{"formula": "gas-phase dissociative ionization e⁻ + MoCpH(CO)3 → MoCpH(CO)2 + CO⁺ + 2 e⁻", "xc": "r2SCAN-D4//ωB97X-D3(BJ)", "remark": "not checked against measurements; a ground state's spin is unsure", "thermochemical reaction threshold ΔE(0 K) [eV]": 16.24}
{"formula": "the gas-phase ion-pair formation e⁻ + BMe(NH3) → B(NH3)⁺ + CH3⁻ + e⁻", "xc": "ωB97M-V//ωB97X-D3(BJ)", "remark": "not checked against measurements", "thermochemical reaction threshold ΔE(0 K) [eV]": 9.53}
{"formula": "electron-induced loss of a singly charged chlorine cation from gas-phase IrOCl leaving neutral IrO and 2 free electrons", "xc": "ωB97M-V//ωB97X-D3(BJ)", "remark": "not checked against measurements; a ground state's spin is unsure", "thermochemical reaction threshold ΔE(0 K) [eV]": 16.98}
{"formula": "reaction IrBr(CO)2(g) + e⁻ → Ir(CO)2⁺(g) + Br⁻(g) + e⁻", "xc": "ωB97M-V//ωB97X-D3(BJ)", "remark": "not checked against measurements; a ground state's spin is unsure", "thermochemical reaction threshold ΔE(0 K) [eV]": 8.42}